Within ωB97M-V/SMD//B3LYP-D4, the aqueous cleavage of the Si-N bond of Si(NH2)2F-NHSiH3 (a cluster model of silicon nitride) by HF (1 further explicit water, etchant at 1 mol/L, associative path) (remark: this method missed its lab check; the change with temperature is unreliable; probably overstates the barrier, as another protonated group would leave first; ωB97M-V's Si-N barriers are far below those from measured etch rates) is found to have an activation free energy at 80 °C (largest rise from the reactants or any earlier minimum) of 86.4 kJ/mol and a log10 of the reaction rate per bond in 1/s from the Eyring equation at 80 °C with 1 M etchant of 0.1.

Within ωB97M-V/SMD//B3LYP-D4, the aqueous cleavage of the Si-O bond of Si(OH)3-OCH3 (a cluster model of deposited SiO2) by water (associative pathway in pure water, 3 extra explicit H2O) (remark: this method missed its lab check; the change with temperature is unreliable) is found to have an activation free energy at 80 °C (largest rise from the reactants or any earlier minimum) of 99.3 kJ/mol, a common logarithm of the transition-state theory (TST) rate per bond per second in pure water at 80 °C of -1.8, an activation free energy at 160 °C (largest rise from the reactants or any earlier minimum) of 114.8 kJ/mol and a common logarithm of the transition-state theory (TST) rate per bond per second in pure water at 160 °C of -0.9.

Within ωB97M-V/SMD//B3LYP-D4, Si–Si backbond cleavage by aqueous OH⁻ at Si(OH)-Si in the H-terminated Si9 dimer cluster model of Si(100) (3 additional explicit H₂O, etchant at 1 mol L⁻¹, associative reaction path) (remark: this method missed its lab check; the change with temperature is unreliable) is found to have an activation free energy at 80 °C (largest rise from the reactants or any earlier minimum) of 53.5 kJ/mol and a log10 of the reaction rate per bond in 1/s from the Eyring equation at 80 °C with 1 M etchant of 5.0.

Si-Si scission by HF(aq) (Si model cluster: SiH(SiH3)(OH)-SiH3) (3 additional explicit H₂O, etchant at 1 mol L⁻¹, associative reaction path) was studied in ωB97M-V/SMD//B3LYP-D4 (remark: this method missed its lab check; the change with temperature is unreliable), where its activation free energy at 80 °C (largest rise from the reactants or any earlier minimum) equals 94.0 kJ/mol and its log10 of the reaction rate per bond in 1/s from the Eyring equation at 80 °C with 1 M etchant equals -1.0.

Si-N bond scission by aqueous H2SO4 in SiF3-NHSiH3 (a model cluster for Si3N4) (3 extra explicit H2O, [preassociated etchant] = 1 M, associative mechanism) was studied in ωB97M-V/SMD//B3LYP-D4 (remark: this method missed its lab check; the change with temperature is unreliable; rough, as its top isn't a saddle; ωB97M-V's Si-N barriers are far below those from measured etch rates), where its Gibbs free energy barrier at 80 °C (largest rise from the reactants or any preceding minimum, including off-path minima) equals 51.4 kJ/mol, its log10 of the per-bond transition state theory rate in s⁻¹ at 80 °C with 1 M preformed etchant complex equals 5.3, its Gibbs free energy barrier at 160 °C (largest rise from the reactants or any preceding minimum, including off-path minima) equals 67.0 kJ/mol and its log10 of the per-bond transition state theory rate in s⁻¹ at 160 °C with 1 M preformed etchant complex equals 4.9.

the aqueous cleavage of the Si-N bond of SiH2(NH2)-NHSiH3 (a cluster model of hydrogen-rich nitride or polysilazane) by H3PO4 (3 further explicit waters, etchant at 1 mol/L, associative path) was studied in ωB97M-V/SMD//B3LYP-D4 (remark: this method missed its lab check; the change with temperature is unreliable; probably overstates the barrier, as another protonated group would leave first; ωB97M-V's Si-N barriers are far below those from measured etch rates), where its activation free energy at 80 °C (largest rise from the reactants or any earlier minimum) equals 38.1 kJ/mol, its log10 of the reaction rate per bond in 1/s from the Eyring equation at 80 °C with 1 M etchant equals 7.2, its activation free energy at 160 °C (largest rise from the reactants or any earlier minimum) equals 39.9 kJ/mol and its log10 of the reaction rate per bond in 1/s from the Eyring equation at 160 °C with 1 M etchant equals 8.1.

NH3 attack on a Si(OH)3-OSiH3 cluster representing SiO2 with Si–O bond rupture in aqueous medium (3 additional explicit H₂O, etchant at 1 mol L⁻¹, associative reaction path) was studied in ωB97M-V/SMD//B3LYP-D4 (remark: this method missed its lab check; the change with temperature is unreliable), where its activation free energy at 80 °C (largest rise from the reactants or any earlier minimum) equals 127.2 kJ/mol and its log10 of the reaction rate per bond in 1/s from the Eyring equation at 80 °C with 1 M etchant equals -6.0.

the aqueous cleavage of the Si-O bond of Si(OSiH3)(OH)2-OSiH3 (a cluster model of SiO2) by HF (6 further explicit waters, etchant at 1 mol/L, associative path) was studied in ωB97M-V/SMD//B3LYP-D4 (remark: this method missed its lab check; the change with temperature is unreliable), where its activation free energy at 80 °C (largest rise from the reactants or any earlier minimum) equals 72.1 kJ/mol and its log10 of the reaction rate per bond in 1/s from the Eyring equation at 80 °C with 1 M etchant equals 2.2.

Within ωB97M-V/SMD//B3LYP-D4, the aqueous cleavage of the Si-O bond of Si(CH3)(OH)2-OSiH3 (a cluster model of a low-k organosilicate) by water (helped by H2SO4) (3 further explicit waters, etchant at 1 mol/L, its parts already together, associative path) (remark: this method missed its lab check; the change with temperature is unreliable) is found to have an activation free energy at 80 °C (largest rise from the reactants or any earlier minimum) of 86.8 kJ/mol, a log10 of the per-bond transition state theory rate in s⁻¹ at 80 °C with 1 M preformed etchant complex of 0.0, an activation free energy at 160 °C (largest rise from the reactants or any earlier minimum) of 101.9 kJ/mol and a log10 of the per-bond transition state theory rate in s⁻¹ at 160 °C with 1 M preformed etchant complex of 0.7.

the aqueous cleavage of the Si-O bond of Si(OH)3-OPO(OH)2 (a cluster model of phosphosilicate glass) by water (helped by H3PO4) (3 additional explicit H₂O, etchant at 1 mol L⁻¹, associative reaction path) was studied in ωB97M-V/SMD//B3LYP-D4 (remark: this method missed its lab check; the change with temperature is unreliable), where its activation free energy at 80 °C (largest rise from the reactants or any earlier minimum) equals 46.3 kJ/mol, its log10 of the reaction rate per bond in 1/s from the Eyring equation at 80 °C with 1 M etchant equals 6.0, its activation free energy at 160 °C (largest rise from the reactants or any earlier minimum) equals 66.2 kJ/mol and its log10 of the reaction rate per bond in 1/s from the Eyring equation at 160 °C with 1 M etchant equals 5.0.

H3PO4-assisted hydrolysis of the Si–Ge bond in the SiGe cluster model SiH2(GeH3)-GeH3 in aqueous solution (3 extra explicit H2O, [etchant] = 1 M, direct route, no adduct) was studied in ωB97M-V/SMD//B3LYP-D4 (remark: this method missed its lab check; the change with temperature is unreliable; ωB97M-V's barriers for Ge and SiGe are far above those from measured etch rates), where its activation free energy at 80 °C (largest rise from the reactants or any earlier minimum) equals 143.6 kJ/mol, its log10 of the reaction rate per bond in 1/s from the Eyring equation at 80 °C with 1 M etchant equals -8.4, its activation free energy at 160 °C (largest rise from the reactants or any earlier minimum) equals 158.9 kJ/mol and its log10 of the reaction rate per bond in 1/s from the Eyring equation at 160 °C with 1 M etchant equals -6.2.

NH3 attack on a Ge(SiH3)(OH)2-SiH3 cluster representing SiGe with Ge–Si bond rupture in aqueous medium (3 extra explicit H2O, [etchant] = 1 M, direct route, no adduct) was studied in ωB97M-V/SMD//B3LYP-D4 (remark: this method missed its lab check; the change with temperature is unreliable; ωB97M-V's barriers for Ge and SiGe are far above those from measured etch rates), where its activation free energy at 80 °C (largest rise from the reactants or any earlier minimum) equals 152.1 kJ/mol and its log10 of the reaction rate per bond in 1/s from the Eyring equation at 80 °C with 1 M etchant equals -9.6.

Within ωB97M-V/SMD//B3LYP-D4, the aqueous HO2⁻ etch step that breaks the Ge-Si bond of the SiGe model cluster Ge(SiH3)(OH)2-SiH3 but not the etchant's O-O bond (3 additional explicit H₂O, etchant at 1 mol L⁻¹, associative reaction path) (remark: this method missed its lab check; the change with temperature is unreliable; ωB97M-V's barriers for Ge and SiGe are far above those from measured etch rates) is found to have an activation free energy at 80 °C (largest rise from the reactants or any earlier minimum) of 98.1 kJ/mol and a log10 of the reaction rate per bond in 1/s from the Eyring equation at 80 °C with 1 M etchant of -1.6.

the aqueous cleavage of the Ge-S bond of Ge(OH)3-SGeH3 (a cluster model of sulfur-passivated germanium) by HF (3 additional explicit H₂O, etchant at 1 mol L⁻¹, associative reaction path) was studied in ωB97M-V/SMD//B3LYP-D4 (remark: this method missed its lab check; the change with temperature is unreliable; a lower path may exist), where its activation free energy at 80 °C (largest rise from the reactants or any earlier minimum) equals 88.7 kJ/mol and its log10 of the reaction rate per bond in 1/s from the Eyring equation at 80 °C with 1 M etchant equals -0.3.

Within ωB97M-V/SMD//B3LYP-D4, the aqueous cleavage of the Si-N bond of Si(NH2)2(OH)-NHSiH3 (a cluster model of silicon nitride) by H3PO4 with H3O⁺ (3 further explicit waters, etchant at 1 mol/L, its parts already together, associative path) (remark: this method missed its lab check; the change with temperature is unreliable; probably overstates the barrier, as another protonated group would leave first; ωB97M-V's Si-N barriers are far below those from measured etch rates) is found to have an activation free energy at 80 °C (largest rise from the reactants or any earlier minimum) of 52.9 kJ/mol, a log10 of the per-bond transition state theory rate in s⁻¹ at 80 °C with 1 M preformed etchant complex of 5.0, an activation free energy at 160 °C (largest rise from the reactants or any earlier minimum) of 55.1 kJ/mol and a log10 of the per-bond transition state theory rate in s⁻¹ at 160 °C with 1 M preformed etchant complex of 6.3.

Within ωB97M-V/SMD//B3LYP-D4, aqueous acid attack by H3O⁺ on cluster-modeled Sc2O3 (ScF2(H2O)-OSc(OH)2(H2O)) with hydrolytic Sc-O bond rupture (3 more waters included explicitly, 1 mol dm⁻³ etchant, proceeds by hydrolysis) (remark: this method missed its lab check; the change with temperature is unreliable; the metal has fewer neighbors than in many solids, so may react far more easily than its film; the metal may hold too few waters; ωB97M-V's barriers on metals are below measured ones; forms with a further bridge, which can be much lower, were left out) is found to have an activation free energy at 80 °C (largest rise from the reactants or any earlier minimum) of 59.5 kJ/mol, a log10 of the reaction rate per bond in 1/s from the Eyring equation at 80 °C with 1 M etchant of 4.1, an activation free energy at 160 °C (largest rise from the reactants or any earlier minimum) of 62.7 kJ/mol and a log10 of the reaction rate per bond in 1/s from the Eyring equation at 160 °C with 1 M etchant of 5.4.

Within ωB97M-V/SMD//B3LYP-D4, the aqueous cleavage of the Sc-N bond of Sc(OH)2(H2O)-NHSc(OH)2(H2O) (a cluster model of ScN) by HF2⁻ (3 further explicit waters, etchant at 1 mol/L, a path on which the metal first binds the new group) (remark: this method missed its lab check; the change with temperature is unreliable; the metal has fewer neighbors than in many solids, so may react far more easily than its film; the metal may hold too few waters; ωB97M-V's barriers on metals are below measured ones; forms with a further bridge, which can be much lower, were left out) is found to have an activation free energy at 80 °C (largest rise from the reactants or any earlier minimum) of 52.1 kJ/mol and a log10 of the reaction rate per bond in 1/s from the Eyring equation at 80 °C with 1 M etchant of 5.2.

Within ωB97M-V/SMD//B3LYP-D4, the aqueous cleavage of the Si-O bond of SiH3-OSiH3 (a cluster model of hydrogen silsesquioxane) by acid hydrolysis with H3O⁺ (3 additional explicit H₂O, etchant at 1 mol L⁻¹, associative reaction path) (remark: this method missed its lab check; the change with temperature is unreliable; probably too high, as the hydronium must stay beside the bond) is found to have an activation free energy at 80 °C (largest rise from the reactants or any earlier minimum) of 82.6 kJ/mol, a log10 of the reaction rate per bond in 1/s from the Eyring equation at 80 °C with 1 M etchant of 0.7, an activation free energy at 160 °C (largest rise from the reactants or any earlier minimum) of 97.4 kJ/mol and a log10 of the reaction rate per bond in 1/s from the Eyring equation at 160 °C with 1 M etchant of 1.2.

Within ωB97M-V/SMD//B3LYP-D4, the aqueous cleavage of the Si-O bond of Si(OH)2-O in the ring Si(OH)2O(SiH2O)3 (a cluster model of SiO2) by OH⁻ (3 further explicit waters, etchant at 1 mol/L, associative path) (remark: this method missed its lab check; the change with temperature is unreliable) is found to have an activation free energy at 80 °C (largest rise from the reactants or any earlier minimum) of 67.1 kJ/mol and a log10 of the reaction rate per bond in 1/s from the Eyring equation at 80 °C with 1 M etchant of 2.9.

Within ωB97M-V/SMD//B3LYP-D4, the aqueous-phase reaction of F⁻ with Ge(SiH3)F2-H (SiGe cluster model) that breaks the Ge-H bond (3 additional explicit H₂O, etchant at 1 mol L⁻¹, associative reaction path) (remark: this method missed its lab check; the change with temperature is unreliable; ωB97M-V's barriers for Ge and SiGe are far above those from measured etch rates) is found to have an activation free energy at 80 °C (largest rise from the reactants or any earlier minimum) of 150.4 kJ/mol and a log10 of the reaction rate per bond in 1/s from the Eyring equation at 80 °C with 1 M etchant of -9.4.

the aqueous reaction of water with Si(OH)3-NH2 (a model cluster for silicon nitride) that breaks the Si–N bond with the help of H2PO4⁻ (3 additional explicit H₂O, etchant at 1 mol L⁻¹, associative reaction path) was studied in ωB97M-V/SMD//B3LYP-D4 (remark: this method missed its lab check; the change with temperature is unreliable; ωB97M-V's Si-N barriers are far below those from measured etch rates), where its activation free energy at 80 °C (largest rise from the reactants or any earlier minimum) equals 33.8 kJ/mol, its log10 of the reaction rate per bond in 1/s from the Eyring equation at 80 °C with 1 M etchant equals 7.9, its activation free energy at 160 °C (largest rise from the reactants or any earlier minimum) equals 49.8 kJ/mol and its log10 of the reaction rate per bond in 1/s from the Eyring equation at 160 °C with 1 M etchant equals 6.9.

the aqueous cleavage of the Ge-Si bond of Ge(GeH3)2(OH)-SiH3 (a cluster model of SiGe) by F⁻ (3 further explicit waters, etchant at 1 mol/L, direct path with no adduct) was studied in ωB97M-V/SMD//B3LYP-D4 (remark: this method missed its lab check; the change with temperature is unreliable; ωB97M-V's barriers for Ge and SiGe are far above those from measured etch rates), where its activation free energy at 80 °C (largest rise from the reactants or any earlier minimum) equals 152.0 kJ/mol and its log10 of the reaction rate per bond in 1/s from the Eyring equation at 80 °C with 1 M etchant equals -9.6.

Within ωB97M-V/SMD//B3LYP-D4, the hydrolytic cleavage of the Si-C bond in aqueous Si(CH3)3-CH3 (a cluster representing a low-k OSG dielectric) (3 further explicit waters, in pure water, dissociative path) (remark: this method missed its lab check; the change with temperature is unreliable) is found to have an activation free energy at 80 °C (largest rise from the reactants or any earlier minimum) of 224.1 kJ/mol, a common logarithm of the transition-state theory (TST) rate per bond per second in pure water at 80 °C of -20.3, an activation free energy at 160 °C (largest rise from the reactants or any earlier minimum) of 234.6 kJ/mol and a common logarithm of the transition-state theory (TST) rate per bond per second in pure water at 160 °C of -15.3.

Within ωB97M-V/SMD//B3LYP-D4, the aqueous oxidation of the Ge-Ge bond of GeH2(GeH3)-GeH3 (a cluster model of germanium) by H2O2 with NH3 (3 more explicit waters, c(etchant) = 1 mol/L, etchant preassembled, oxidation in one step) (remark: this method missed its lab check; the change with temperature is unreliable; probably too high, as this functional overestimates saddles with a long O-O bond; ωB97M-V's barriers for Ge and SiGe are far above those from measured etch rates) is found to have an activation free energy at 80 °C (largest rise from the reactants or any earlier minimum) of 158.3 kJ/mol and a log10 of the per-bond transition state theory rate in s⁻¹ at 80 °C with 1 M preformed etchant complex of -10.5.

neutral aqueous hydrolysis of GaCl2(H2O)–SbH2 (a cluster mimicking GaSb) at the Ga–Sb bond (neat H₂O, hydrolytic route, 3 added explicit H₂O) was studied in ωB97M-V/SMD//B3LYP-D4 (remark: this method missed its lab check; the change with temperature is unreliable; the metal has fewer neighbors than in many solids, so may react far more easily than its film; the metal may hold too few waters; ωB97M-V's barriers on metals are below measured ones), where its activation free energy at 80 °C (largest rise from the reactants or any earlier minimum) equals 102.8 kJ/mol, its common logarithm of the transition-state theory (TST) rate per bond per second in pure water at 80 °C equals -2.3, its activation free energy at 160 °C (largest rise from the reactants or any earlier minimum) equals 116.7 kJ/mol and its common logarithm of the transition-state theory (TST) rate per bond per second in pure water at 160 °C equals -1.1.

the aqueous cleavage of the Si-H bond of Si(GeH3)2(SiH3)-H (a cluster model of SiGe) by HF2⁻ (3 further explicit waters, etchant at 1 mol/L, associative path) was studied in ωB97M-V/SMD//B3LYP-D4 (remark: this method missed its lab check; the change with temperature is unreliable), where its activation free energy at 80 °C (largest rise from the reactants or any earlier minimum) equals 96.4 kJ/mol and its log10 of the reaction rate per bond in 1/s from the Eyring equation at 80 °C with 1 M etchant equals -1.4.

the reaction of water with Si(OH)3–CH2SiH3 (model compound for SiC or SiCO) that cleaves the Si–C linkage in aqueous solution (direct pathway with no adduct intermediate, in pure water, 2 extra water molecules treated explicitly) was studied in ωB97M-V/SMD//B3LYP-D4 (remark: this method missed its lab check; the change with temperature is unreliable), where its activation free energy at 80 °C (largest rise from the reactants or any earlier minimum) equals 201.6 kJ/mol, its common logarithm of the transition-state theory (TST) rate per bond per second in pure water at 80 °C equals -17.0, its activation free energy at 160 °C (largest rise from the reactants or any earlier minimum) equals 216.5 kJ/mol and its common logarithm of the transition-state theory (TST) rate per bond per second in pure water at 160 °C equals -13.2.

Within ωB97M-V/SMD//B3LYP-D4, neutral aqueous hydrolysis of SiF3–GeH3 (a cluster mimicking SiGe) at the Si–Ge bond (associative pathway in pure water, 3 extra explicit H2O) (remark: this method missed its lab check; the change with temperature is unreliable; ωB97M-V's barriers for Ge and SiGe are far above those from measured etch rates) is found to have an activation free energy at 80 °C (largest rise from the reactants or any earlier minimum) of 84.7 kJ/mol, a common logarithm of the transition-state theory (TST) rate per bond per second in pure water at 80 °C of 0.3, an activation free energy at 160 °C (largest rise from the reactants or any earlier minimum) of 97.2 kJ/mol and a common logarithm of the transition-state theory (TST) rate per bond per second in pure water at 160 °C of 1.2.

the hydrolytic cleavage of the Si-C bond in aqueous Si(OH)2F-CH3 (a cluster representing a low-k OSG dielectric) (direct pathway with no adduct intermediate, in pure water, 3 extra water molecules treated explicitly) was studied in ωB97M-V/SMD//B3LYP-D4 (remark: this method missed its lab check; the change with temperature is unreliable), where its activation free energy at 80 °C (largest rise from the reactants or any earlier minimum) equals 196.2 kJ/mol, its common logarithm of the transition-state theory (TST) rate per bond per second in pure water at 80 °C equals -16.2, its activation free energy at 160 °C (largest rise from the reactants or any earlier minimum) equals 211.5 kJ/mol and its common logarithm of the transition-state theory (TST) rate per bond per second in pure water at 160 °C equals -12.6.

Within ωB97M-V/SMD//B3LYP-D4, the aqueous cleavage of the Hf-O bond of Hf(OH)3-OTi(OH)3 (a cluster model of doped or mixed HfO2) by HCl (3 extra explicit H2O, [preassociated etchant] = 1 M, via initial coordination of the entering group to the metal) (remark: this method missed its lab check; the change with temperature is unreliable; the metal has fewer neighbors than in many solids, so may react far more easily than its film; the metal may hold too few waters; ωB97M-V's barriers on metals are below measured ones; forms with a further bridge, which can be much lower, were left out) is found to have an activation free energy at 80 °C (largest rise from the reactants or any earlier minimum) of 81.5 kJ/mol and a log10 of the per-bond transition state theory rate in s⁻¹ at 80 °C with 1 M preformed etchant complex of 0.8.

Within ωB97M-V/SMD//B3LYP-D4, Ge-N cleavage by aqueous HF2⁻ etchant on surface-oxidized Ge nitride (surface cluster model Ge(OH)3-NH2) (3 additional explicit H₂O, etchant at 1 mol L⁻¹, associative reaction path) (remark: this method missed its lab check; the change with temperature is unreliable) is found to have an activation free energy at 80 °C (largest rise from the reactants or any earlier minimum) of 39.0 kJ/mol and a log10 of the reaction rate per bond in 1/s from the Eyring equation at 80 °C with 1 M etchant of 7.1.

Within ωB97M-V/SMD//B3LYP-D4, the aqueous cleavage of the Ge-S bond of Ge(OH)3-SGeH3 (a cluster model of sulfur-passivated germanium) by F⁻ (3 additional explicit H₂O, etchant at 1 mol L⁻¹, associative reaction path) (remark: this method missed its lab check; the change with temperature is unreliable) is found to have an activation free energy at 80 °C (largest rise from the reactants or any earlier minimum) of 59.1 kJ/mol and a log10 of the reaction rate per bond in 1/s from the Eyring equation at 80 °C with 1 M etchant of 4.1.